DFT results

crystal	space group	case	functional	computed widest gap near the Fermi level [eV]	computed gap between filled and empty levels [eV]	observed
HgCoC4N4Se4	P1	P substituting for N, 1 in 8	r2SCAN+rVV10	1.275	1.275	-
copper zinc silicon selenide	Pmn2₁, no. 31	Pb substitutional on Cu (Pb_Cu), sublattice concentration 1/8	HSE06	1.448	0.000	undoped Cu2ZnSiSe4 (orthorhombic, wurtzite-derived, Pmn21): band gap = 2.2 eV
ordered Sc₀.₂₅In₀.₂₅Al₀.₅N	P3m1, no. 156	-	HSE06	2.194	2.194	-
M'-type lutetium orthotantalate	-	Y substitutional on Lu (Y_Lu), sublattice concentration 1/4	DD-r2SCANH	6.649	6.649	-